compound  space group  case  functional  remark  resistivity of a 5 nm wide square wire at 295 K [uOhm cm]  resistivity of a 10 nm wide square wire at 295 K [uOhm cm]  resistivity of a 20 nm wide square wire at 295 K [uOhm cm]
orthorhombic HfAu$_3$  Pmmn, orthorhombic  upper face (101), I along [010], single grain, diffuse surfaces (p = 0), lattice parameters with a less than b  r2SCAN + a Boltzmann size-effect model  not checked against measurements; its bulk resistivity comes from a calculation that missed its lab check  30.2  22.3  18.3